Calculations on a two-dimensional (2D) nanosheet of InSbSTe₂ with PET-OMat-S (machine-learned potential) yield a formation energy of -0.24 eV atom⁻¹.
With DFT-PBE, we obtain for CoIrNb₂ (space group P4/mmm, #123) a formation energy of -0.30 eV atom⁻¹.
With PBE+D3(BJ), we obtain for NbSTe (space group R3m) a formation energy of -0.81 eV atom⁻¹.
Calculations on Al₃InSb₄ (space group R3m, #160) with DFT (LDA) yield a formation energy of -0.16 eV atom⁻¹.
With TPSS, we obtain for BiPb (space group Pm-3m, #221) (remark: doubtful: it includes the strain energy of another functional's geometry) a formation energy of 0.01 eV atom⁻¹.
With rev-vdW-DF2, we obtain for Si4C3Ge (space group P63mc) a formation energy of 0.03 eV atom⁻¹.
With PET-OMat-S (machine-learned potential), we obtain for Eu₂STe (space group R-3m, #166) a formation energy of -1.91 eV atom⁻¹.
Calculations on SnPbTl₂IBr₅ (space group Pmmm, #47) with vdW-DF-C09 (remark: doubtful: it includes the strain energy of another functional's geometry) yield a formation energy of -1.00 eV atom⁻¹.
Calculations on Cu₃Mg₃S₅Se (space group P3m1, #156) with DFT-PBEsol yield a formation energy of -0.72 eV atom⁻¹.
With DFT (LDA), we obtain for SnGe₃Se₄ (space group Pm, #6) (remark: doubtful: it includes the strain energy of another functional's geometry) a formation energy of -0.25 eV atom⁻¹.
Calculations on In₂PdNi (space group C2/m, #12) with DFT-PBE (remark: doubtful: it includes the strain energy of another functional's geometry) yield a formation energy of -0.28 eV atom⁻¹.
Calculations on Si₃Ge₃N₈ (space group P-6, #174) with PET-OMAD-S+D3(BJ) (machine-learned potential) yield a formation energy of -0.79 eV atom⁻¹.